Sr3CoNbO7 (Aea2) by DFT-HSE06 -> calculated bandgap 1.87 eV
Ga₁₈InLa₅Ca₆O₆S₃₆ (P1) by HSEsol -> E_f -1.55 eV per atom